First-principles data

Crystal; Case; Theory; Remark; Result
Ir(acac)3* → Ir(acac)2* + acac* on B-precovered Ir(211) (2.2 B/nm²); 1.82 nm² cell, acac: acetylacetonate; rev-vdW-DF2; "this method missed its lab check on clean surfaces' barriers; DFT didn't follow the whole path"; "activation energy from the adsorbed reactant 0.67 eV; transition-state level on the energy profile, with the gas-phase reactant as zero -2.32 eV"
the reaction CCO* → C2* + O* on Rh(111) precovered with 3.0 CHC per nm²; 1.01 nm² cell; RPBE//rev-vdW-DF2; -; "activation energy from the adsorbed reactant 3.07 eV; Ea of the reverse step, with the products adsorbed apart as the reference 1.49 eV; ΔΔE_TS (covered − clean, each vs. gas phase) 0.21 eV"
reaction AlH3(N(CH3)3)* → AlH2(N(CH3)3)* + H* on Al/Ni-terminated NiAl(110) precovered with 1.2 iPr-amd per nm²; 1.64 nm² cell, iPr-amd: N,N'-diisopropylacetamidinate; rev-vdW-DF2; this method missed its lab check on clean surfaces' barriers; "activation energy from the adsorbed reactant 0.16 eV; transition-state level on the energy profile, with the gas-phase reactant as zero -1.47 eV"
reaction Mo((CH3)3CN)2Cl2* → Mo(CH3C(CH2)(CH3)N)((CH3)3CN)Cl2* + H* on Mo(110) precovered with 9.1 NH per nm²; surface cell area 1.75 nm²; rev-vdW-DF2; "this method missed its lab check on clean surfaces' barriers; the layer rearranges into a higher form than its reference, and a lower one may exist; the layer has a lower arrangement that the search missed"; activation energy from the adsorbed reactant 0.98 eV
N₂O(ads) → NO(ads) + N(ads) on Ru(0001) with 1.3 nm⁻² of preadsorbed 2,3-dimethylbutadiene; 1.59 nm² cell, dmbd: 2,3-dimethylbutadiene; rev-vdW-DF2; this method missed its lab check on clean surfaces' barriers; "activation energy from the adsorbed reactant 0.01 eV; Ea of the reverse step, with the products adsorbed apart as the reference 2.23 eV; transition-state level on the energy profile, with the gas-phase reactant as zero -1.36 eV"
the reaction cyclo[CH2CH2CH2CH2CH]* → cyclo[CH2CH2CH2CHCH]* + H* on Al/Cu-terminated θ-CuAl2(101); -; rev-vdW-DF2; this method missed its lab check; activation energy from the adsorbed reactant 1.07 eV
the reaction Ni(iPr-dad)2* → Ni(iPr-dad)* + iPr-dad* on Ni/Si-terminated NiSi(111) precovered with 1.3 N(CH3)2 per nm²; 1.54 nm² cell, iPr-dad: 1,4-diisopropyl-1,4-diazabutadiene; r²SCAN+rVV10//rev-vdW-DF2; "the same calculation in rev-vdW-DF2 missed its lab check on clean surfaces' barriers; the barrier may be too high, as the path starts above the reactants' lowest state; DFT didn't follow the whole path"; activation energy from the adsorbed reactant 0.52 eV
the reaction SiHN(CH3)2* → SiN(CH3)2* + H* on Co/Si-terminated CoSi2(110); -; optB88-vdW//rev-vdW-DF2; the same calculation in rev-vdW-DF2 missed its lab check; activation energy from the adsorbed reactant 0.25 eV
the reaction CHCHCHCC* → CHCHCC* + CH* on Al-terminated Ni2Al3(10-11); -; rev-vdW-DF2; this method missed its lab check; activation energy from the adsorbed reactant 1.56 eV